Simulation summary

AlScB₂N₄ (Pm, #6) by DFT-PBE => cell volume per atom 9.8 Å³/atom